Calculated properties

r2SCAN+rVV10 gives a free-standing (100) film of 5 cation layers cut from body-centred tetragonal (P42/mnm) ZnO (Miller indices referred to a 5.5 × 5.5 × 3.3 Å cell, clean surface) (remark: not checked against measurements) a surface stress σs parallel to the 3.25 Å side of the cell (+ tensile, − compressive) of -1.02 N/m, a surface stress component perpendicular to the 3.25 Å axis (positive in tension) of -1.25 N/m and a magnitude of the surface shear stress along the 3.25 Å cell edge of 0.00 N/m.